Computed values

HCOOH* → COOH* + H* on Cp-precovered Rh(111) (1.3 Cp/nm²), supercell area of 1.57 nm² by r²SCAN+rVV10//rev-vdW-DF2 (remark: the same calculation in rev-vdW-DF2 missed its lab check on clean surfaces' barriers; any barrier to entering the layer is left out; the slab's lower magnetic state isn't used) → transition-state energy referenced to the vapour-phase reactant -0.62 eV
Cl transfer to the surface (RuCl2(CO)3* → RuCl(CO)3* + Cl*) on the Al-terminated RuAl(100) slab with a preadsorbed H layer of 13.0 atoms nm⁻², supercell area of 1.07 nm² by rev-vdW-DF2 (remark: this method missed its lab check on clean surfaces' barriers; the layer rearranges into a higher form than its reference, and a lower one may exist; any barrier to entering the layer is left out) → transition-state energy referenced to the vapour-phase reactant -4.53 eV
elementary step SiH4* → SiH3* + H* on the Si termination of tetragonal WSi2(112) at 8.0 nm⁻² Cl precoverage, supercell area of 1.24 nm² by optB88-vdW//rev-vdW-DF2 (remark: the same calculation in rev-vdW-DF2 missed its lab check on clean surfaces' barriers; the layer has a lower arrangement that the search missed; the surface itself rearranges; counts from the reactant's rearranged layer; may include a further rebuilding of the surface) → transition-state energy referenced to the vapour-phase reactant 1.47 eV, transition-state energy relative to that on the clean surface, both referenced to the gas phase 1.20 eV
the reaction Mo((CH3)3CN)2(N(CH3)2)2* → Mo(CH3C(CH2)(CH3)N)((CH3)3CN)(N(CH3)2)2* + H* on Mo(321) precovered with 5.4 CH3 per nm², 1.67 nm² cell by RPBE//rev-vdW-DF2 (remark: the layer rearranges into a higher form than its reference, and a lower one may exist; the search may have missed a lower arrangement of the layer) → transition-state energy referenced to the vapour-phase reactant 4.37 eV, transition-state energy relative to that on the clean surface, both referenced to the gas phase 4.53 eV
the reaction Ir(CH2CHCH2)(CO)3* → Ir(CH2CCH2)(CO)3* + H* on Ir(111) precovered with 7.4 O per nm², 1.61 nm² cell by rev-vdW-DF2 (remark: this method missed its lab check on clean surfaces' barriers; the barrier may be far too high, as the path may not begin at the reactant's lowest pose) → transition-state energy referenced to the vapour-phase reactant -1.76 eV, transition-state energy relative to that on the clean surface, both referenced to the gas phase 1.71 eV
decomposition of surface-bound (CH3)3CNH2 to surface-bound CH3C(CH2)(CH3)NH2 and H on Ru(0001) with 2.9 coadsorbed CH2CHCH2 per nm², supercell area of 1.02 nm² by RPBE//rev-vdW-DF2 (remark: any barrier to entering the layer is left out) → transition-state energy referenced to the vapour-phase reactant 1.67 eV
Al(CH3)2Cl* → Al(CH3)Cl* + CH3* on CH3-precovered (7.5 nm⁻²) Al/Ni-terminated NiAl(110), supercell area of 0.94 nm² by rev-vdW-DF2 (remark: this method missed its lab check on clean surfaces' barriers; the layer has a lower arrangement that the search missed; the barrier may be far too high, as the path may not begin at the reactant's lowest pose; the saddle has no imaginary mode on a rigid slab; the layer rearranges into a higher form than its reference, and a lower one may exist) → transition-state energy referenced to the vapour-phase reactant 0.52 eV
the reaction AlH3(N(CH3)3)* → AlH3* + N(CH3)3* on Al-terminated Al3Ti(110) precovered with 10.0 Cl per nm², 1.4 nm² cell by optB88-vdW//rev-vdW-DF2 (remark: the same calculation in rev-vdW-DF2 missed its lab check on clean surfaces' barriers; the layer has a lower arrangement that the search missed; the barrier may be too high, as the path starts above the reactants' lowest state; the saddle has no imaginary mode on a rigid slab; the surface itself rearranges; the layer rearranges into a higher form than its reference, and a lower one may exist; may include a further rebuilding of the surface) → transition-state energy referenced to the vapour-phase reactant 0.46 eV, transition-state energy relative to that on the clean surface, both referenced to the gas phase 1.31 eV
reaction Cu(P(CH3)3)(acac)* → Cu(acac)* + P(CH3)3* on Al-terminated θ-CuAl2(001) precovered with 1.6 acac per nm², 1.83 nm² cell, acac: acetylacetonate by r²SCAN+rVV10//rev-vdW-DF2 (remark: the same calculation in rev-vdW-DF2 missed its lab check on clean surfaces' barriers; the saddle has no imaginary mode on a rigid slab; the surface itself rearranges; any barrier to entering the layer is left out) → transition-state energy referenced to the vapour-phase reactant -3.15 eV
the reaction AlH3(N(CH3)3)* → AlH3* + N(CH3)3* on Al/Sc-terminated Al3Sc(111) precovered with 2.5 Me-amd per nm², 2.03 nm² cell, Me-amd: N,N'-dimethylacetamidinate by RPBE//rev-vdW-DF2 (remark: the layer rearranges into a higher form than its reference, and a lower one may exist; only an estimate, as no saddle converged) → transition-state energy referenced to the vapour-phase reactant 0.36 eV
SiH3Cl* → SiH3* + Cl* on Ni/Si-terminated NiSi(111) with 2.6 preadsorbed PF3 per nm², supercell area of 1.16 nm² by RPBE//rev-vdW-DF2 (remark: any barrier to entering the layer is left out) → transition-state energy referenced to the vapour-phase reactant 1.23 eV
dissociation of Si3H8* into SiH3SiH2* and SiH3* on the Si-terminated NbSi2(10-12) slab precovered by CH3O at 7.8 per nm², supercell area of 1.53 nm² by r²SCAN+rVV10//rev-vdW-DF2 (remark: the same calculation in rev-vdW-DF2 missed its lab check on clean surfaces' barriers; the surface itself rearranges; only an estimate, as no saddle converged) → transition-state energy referenced to the vapour-phase reactant 2.45 eV
reaction Mo((CH3)3CN)2(N(CH3)2)2* → Mo((CH3)3CN)2(CH3NCH2)(N(CH3)2)* + H* on Si-terminated tetragonal MoSi2(112) precovered with 1.8 (CH3)3CN per nm², supercell area of 1.65 nm² by RPBE//rev-vdW-DF2 (remark: the barrier may be far too high, as the path may not begin at the reactant's lowest pose; the surface itself rearranges; only an estimate, as no saddle converged) → transition-state energy referenced to the vapour-phase reactant 3.46 eV, transition-state energy relative to that on the clean surface, both referenced to the gas phase 1.41 eV
Br transfer to the surface (MoO2Br2* → MoO2Br* + Br*) on the Si-terminated Mo3Si(110) slab with a preadsorbed Mo layer of 17.7 atoms nm⁻², supercell area of 1.35 nm² by optB88-vdW//rev-vdW-DF2 (remark: the same calculation in rev-vdW-DF2 missed its lab check on clean surfaces' barriers) → transition-state energy referenced to the vapour-phase reactant -7.44 eV
reaction HF* → F* + H* on Si-terminated MnP-type RhSi(011) (axes b < a < c) precovered with 10.1 F per nm², supercell area of 1.58 nm² by rev-vdW-DF2 (remark: this method missed its lab check on clean surfaces' barriers; the layer has a lower arrangement that the search missed; the surface itself rearranges; counts from the reactant's rearranged layer; the top may be too high, as its layer is in a higher form than the reactant's; may include a further rebuilding of the surface; any barrier to entering the layer is left out) → transition-state energy referenced to the vapour-phase reactant 0.11 eV
reaction Pt(CH3)3(Cp)* → Pt(CH3)3* + (Cp)* on Si-terminated PtSi(011) (axes b < a < c) precovered with 17.7 Pt per nm², supercell area of 1.58 nm² by RPBE//rev-vdW-DF2 (remark: the barrier may be far too high, as the path may not begin at the reactant's lowest pose; the surface itself rearranges) → transition-state energy referenced to the vapour-phase reactant 0.63 eV